Computed values

silicon (Si) [No. 227], S interstitial at the interstitial-type Frank partial dislocation, Burgers vector 1/3⟨111⟩, line along ⟨110⟩, fault plane (111), core structure: 5/7 ring, with every atom fourfold, one defect per 15.4 Å of line; HSE06 on r2SCAN geometries (remark: not checked against measurements); thermodynamically stable defect charge state at the core, midgap Fermi level: 0.00 e; lowest-formation-energy charge state in the bulk crystal, E_F at midgap: 0.00 e
Co interstitial in hydrogenated amorphous silicon carbonitride (a-SiCN:H, 39 at.% H), E_F at midgap; r²SCAN (remark: not checked against measurements; the glass is a bond-switching model); minimum-energy charge state q: 0.00 e